compound; symmetry; functional; compression modulus [GPa]
Co-Pd-Ni compound CoPd₃Ni₄; No. 139; EAM (force field); 154
nickel aluminum silicide Ni₃Al₃Si; No. 166; r2SCAN; 162